- the gas-phase reaction SiCl(CH3)3 + cyclo[OSiH2OSiH2OSiH2OSiH2] → Si(CH3)3(OSiH2OSiH2OSiH2OSiH2Cl), second reactant: a molecular model of a siloxane ring of four Si; surface modeled: silica: ωB97X-D3(BJ) d(Si–Cl) of the broken bond in the product 5.09 Å, MBO of the broken Si–Cl bond in the product 0.00, r(Si–O) for the bond formed in the product 1.67 Å, Mayer bond order between the newly bonded Si and O atoms in the product 1.01, r(Si–Cl) for the bond formed in the product 2.06 Å, Mayer bond order between the newly bonded Si and Cl atoms in the product 1.11
- the transition state of the gas-phase ligand exchange SiHCl3 + Si2H6 → SiH2Cl2 + SiH3SiH2Cl, singlet path: ωB97X-D3(BJ) incipient Si–Cl bond distance 2.46 Å, BO_Mayer(Si–Cl) of the forming bond 0.51
- gas-phase oxidative addition Ru(C2H5)Cp(CO) + SiH2Cl2 → Ru(SiH2Cl)(C2H5)CpCl(CO): ωB97X-D3(BJ) (remark: the bond is only partly broken in the product) d(Si–Cl) of the broken bond in the product 2.49 Å, MBO of the broken Si–Cl bond in the product 0.40, r(Ru–Si) for the bond formed in the product 2.40 Å, Mayer bond order between the newly bonded Ru and Si atoms in the product 0.70, r(Ru–Cl) for the bond formed in the product 2.39 Å, Mayer bond order between the newly bonded Ru and Cl atoms in the product 0.71
- the transition state of the gas-phase ligand exchange TaCl5 + SiH2Cl2 → TaHCl4 + SiHCl3, singlet path: ωB97X-D3(BJ) incipient Si–Cl bond distance 2.27 Å, BO_Mayer(Si–Cl) of the forming bond 0.74
- transition state of the gas-phase reaction HfCpCl3 + Si(OCH3)(OSiH3)3 → Hf(CH3O)CpCl2 + SiCl(OSiH3)3, singlet path; second reactant: a molecular model of a methoxy group; surface modeled: silica: ωB97X-D3(BJ) (remark: another of the model's groups binds in the highest saddle, which may lie too low) incipient Si–Cl bond distance 2.36 Å, BO_Mayer(Si–Cl) of the forming bond 0.64
- the gas-phase oxidative addition Ir(acac) + SiH2Cl2 → Ir(SiH2Cl)(acac)Cl, acac: acetylacetonate: ωB97X-D3(BJ) d(Si–Cl) of the broken bond in the product 3.15 Å, MBO of the broken Si–Cl bond in the product 0.10, r(Ir–Si) for the bond formed in the product 2.26 Å, Mayer bond order between the newly bonded Ir and Si atoms in the product 1.13, r(Ir–Cl) for the bond formed in the product 2.27 Å, Mayer bond order between the newly bonded Ir and Cl atoms in the product 0.91
- transition structure for the gas-phase conversion of SiCl(CH3)3 and Si(OH)(OSiH3)3 into Si(OH)(CH3)3 and SiCl(OSiH3)3, singlet path; second reactant: a molecular model of a lone silanol; surface modeled: silica: ωB97X-D3(BJ) length of the breaking Si–Cl bond 2.33 Å, Mayer bond order of the breaking Si–Cl bond 0.69, length of the breaking Si–O bond 1.70 Å, Mayer bond order of the breaking Si–O bond 0.96, incipient Si–O bond distance 2.01 Å, BO_Mayer(Si–O) of the forming bond 0.50
- the third transition state in the aqueous cleavage of the Si-Cl bond of SiCl3-Cl by water (helped by HF), 3 further explicit waters, etchant at 1 mol/L, associative path; at this point: Si-F breaks and 2 H transfers: B3LYP-D4/C-PCM d(Si–Cl) for the bond to the leaving group 2.179 Å, magnitude of the imaginary frequency ν‡ 130 cm-1
- post-reaction complex of the silylation SnCl2 + Si2H6 → Sn(SiH3)Cl + SiH3Cl in the gas phase, spin singlet: ωB97X-D3(BJ) Si–Cl separation for the bond created by the reaction 2.10 Å, Mayer bond index of the Si-Cl bond that the reaction creates 0.96
- SiHCl3 + HCOOH → SiHCl2OCHO + HCl TS (protolysis, gas phase), singlet-state reaction: ωB97X-D3(BJ) length of the breaking Si–Cl bond 2.27 Å, Mayer bond order of the breaking Si–Cl bond 0.81, length of the breaking H–O bond 1.02 Å, Mayer bond order of the breaking H–O bond 0.80, incipient Si–O bond distance 1.87 Å, BO_Mayer(Si–O) of the forming bond 0.66
- TS for the gas-phase reaction of SiCl3(CH2CH2CH3) with cyclo[OSiH2OSiH2] to give SiCl2(CH2CH2CH3)(OSiH2OSiH2Cl), singlet path; second reactant: a molecular model of a siloxane ring of two Si; surface modeled: silica: ωB97X-D3(BJ) length of the breaking Si–Cl bond 2.10 Å, Mayer bond order of the breaking Si–Cl bond 1.04, length of the breaking Si–O bond 1.70 Å, Mayer bond order of the breaking Si–O bond 0.88, incipient Si–O bond distance 2.08 Å, BO_Mayer(Si–O) of the forming bond 0.46
- the gas-phase oxidative addition Rh(acac) + SiH2Cl2 → Rh(SiH2Cl)(acac)Cl, acac: acetylacetonate: ωB97X-D3(BJ) d(Si–Cl) of the broken bond in the product 2.96 Å, MBO of the broken Si–Cl bond in the product 0.12, r(Rh–Si) for the bond formed in the product 2.18 Å, Mayer bond order between the newly bonded Rh and Si atoms in the product 1.11, r(Rh–Cl) for the bond formed in the product 2.29 Å, Mayer bond order between the newly bonded Rh and Cl atoms in the product 0.87